methylated amorphous SiO2 with 2.8 × 10¹⁴ Si-CH3/cm² and 1.4 × 10¹⁴ OH/cm² (SiOCH model), reaction O-H* + HfCp(NMe2)3 → O-Hf(NMe2)3* + CpH (HfCp(NMe2)3 = (cyclopentadienyl)tris(dimethylamido)hafnium), 1.45 nm² cell by r2SCAN+rVV10 (remark: one patch of a glass that a learned potential made; the slab may have a lower form) -> length of the new Hf-O bond in the product 1.98 angstrom